CuMgP₂O₇ in C2; r²SCAN; separation of the two highest valence bands in the VBM spin channel 0.25 eV
Fr₂CuCrS₄ in Fddd; r2SCAN+rVV10; bulk resistivity times mean free path along the axis where the product is largest 218 ×10⁻¹⁶ Ω m²; spin polarisation of the current 100 %
BaCu2Sb2 in C2/m; r²SCAN; N(E_F) 0.25 per eV per atom
Y₆PtAs₂Se₃ in C2/m; r²SCAN; Y 4d PDOS per atom integrated over occupied states 2.0; Pt 5d PDOS per atom integrated over occupied states 9.0; normalized first moment of the occupied Pt 5d projected density of states about E_F -3.68 eV; As 4s PDOS per atom integrated over occupied states 1.5; normalized first moment of the occupied As 4s projected density of states about E_F -11.27 eV; As 4p PDOS per atom integrated over occupied states 4.0
Ba₂Ge in Pnma; r2SCAN shifted to the HSE06 gap; theoretical E_onset − E_g 0.08 eV; optical absorption edge at 10 μm⁻¹ (direct transitions only) 1.21 eV; direct optical absorption coefficient α at λ = 589 nm 59 per μm; theoretical maximum power conversion efficiency of a 0.5 μm thick solar cell from direct absorption 5.3 %
Au2CuAl in I-4m2; r²SCAN; partial DOS of Au 5d states at E_F per eV and Au atom 0.061; partial DOS of Cu 3d states at E_F per eV and Cu atom 0.092; partial DOS of Al 3p states at E_F per eV and Al atom 0.34
Ca₂LaAg₃ in Cmmm; r²SCAN; mean atomic volume 25.9 Å^3/atom
Au₂MnAl in Fm-3m; r²SCAN; B_0 134 GPa
Ca₂Au₃Ga₄Bi in P-4m2; r²SCAN; unsigned quadrupole coupling constant (QCC) of Bi 415 MHz; highest NQR transition frequency for Bi 69.2 MHz
Mg5In2Sn in Immm; r²SCAN; Sn 5p PDOS per atom integrated over occupied states 3.8; normalized first moment of the occupied Sn 5p projected density of states about E_F -2.77 eV
SrB₂TeO₆ in R-3; r²SCAN; shortest B–O distance 1.38 Å; shortest Te–O distance 2.18 Å; shortest Sr–O distance 2.53 Å
AgAl₂O₂(AsO₄) in C2/c; r²SCAN; hole mass along an axis tilted 10° from [101] 12 mₑ; effective mass of holes in the b direction 17 mₑ; hole mass along an axis tilted 14° from [10−1] 20 mₑ
dicesium potassium hexacyanoferrate(III) in P2₁/c; r²SCAN; magnetic moment 0.06 μB/atom
ZrTiFe2 in P4/mmm; r²SCAN; unscreened Drude ħω_p 5.62 eV; lowest-energy plasmon 14.83 eV; solar-weighted absorptance of an optically thick sample 43 %; visible light transmission (VLT) through a 10 nm film 25 %; spectral extent of optical hyperbolicity 0.00 eV; average imaginary part of the interband relative permittivity (800–2500 nm) 24
Mg₂ZnSi₂ in P-1; r²SCAN; elastic constant C11 136 GPa; elastic constant C12 47.4 GPa; elastic constant C13 34.6 GPa; elastic constant C22 96.5 GPa; elastic constant C23 52.5 GPa; elastic constant C33 148 GPa
NaTlHg₂Cl₈ in P-1; r2SCAN+rVV10; conduction-band effective mass at 15° from [111] 0.67 mₑ; conduction-band effective mass at 20° from [11−1] 0.78 mₑ; conduction-band effective mass at 4° from [1−10] 1.2 mₑ
KNaNpCl₆ in P-31c, recoil-free γ-ray resonance absorption by neptunium-237; r²SCAN; δ_IS (Np, rel. to NpAl₂) -5 mm/s
In₅Sn₂Bi₄ in P2/m; r2SCAN+rVV10; N(E_F) 0.38 per eV per atom
K₄Zn₃PdF₁₂ in Im-3m; r²SCAN; mean atomic volume 13.9 Å^3/atom
Y2CuAs2 in P63/mmc; r²SCAN; Im ε_inter at ħω = 3 eV 8.4; Im ε_inter at ħω = 5 eV 8.1
CaMgPd₂Ga₂ in P-3m1; r²SCAN; mean Bader charge on calcium atoms 1.44 e; mean Bader charge on magnesium atoms 1.59 e; mean Bader charge on palladium atoms -1.31 e; mean Bader charge on gallium atoms -0.20 e
Na2PuSnTe4 in P2/m; r2SCAN+rVV10; spontaneous magnetization 0.005 T; spin polarisation P(E_F) -10 %
AcIBrF in R3m; r2SCAN+rVV10; shortest Ac–F distance 2.54 Å; shortest Br–F distance 3.20 Å; shortest Ac–I distance 3.42 Å
Hf₃Au in Pm-3n, recoil-free γ-ray resonance absorption by gold-197; r²SCAN; nuclear quadrupole splitting of Au 0.00 mm/s